DFT results

Compound, Symmetry, Case, Method, Remark, Result
monoclinic Cu2SiSe3, "Cc, No. 9", -, r²SCAN, -, lowest Γ-point phonon frequency excluding acoustic modes (imaginary reported as negative) 53.27 1/cm
orthorhombic AuTa, "Pmmn, No. 59", -, PBEsol, -, lowest Γ-point phonon frequency excluding acoustic modes (imaginary reported as negative) 103.7 1/cm; λ 0.366; electronic MFP λe (T = 300 K) 7.440 nm
monoclinic W2Mo2Se7S, "Cm, No. 8", -, GFN1-xTB (tight binding), doubtful: it relaxed to a cell whose proportions differ from the given one's by over 8%, lowest Γ-point phonon frequency excluding acoustic modes (imaginary reported as negative) 21.11 1/cm
tetragonal AuRh5, "P4/mmm, No. 123", -, PET-OMat-S (machine-learned potential), -, lowest Γ-point phonon frequency excluding acoustic modes (imaginary reported as negative) 70.05 1/cm
monoclinic Ca3SrGe2O8, "Pm, No. 6", on the lattice of SrCa3Sn2O8, HSE06, -, lowest Γ-point phonon frequency excluding acoustic modes (imaginary reported as negative) -197.6 1/cm
SiGe7, P-4m2, -, r²SCAN, -, lowest Γ-point phonon frequency excluding acoustic modes (imaginary reported as negative) 74.64 1/cm
Pt2Se3Te, P3m1, -, optPBE-vdW, -, lowest Γ-point phonon frequency excluding acoustic modes (imaginary reported as negative) 29.05 1/cm
AlB2PAs2, Imm2, -, PBEsol, -, lowest Γ-point phonon frequency excluding acoustic modes (imaginary reported as negative) 141.1 1/cm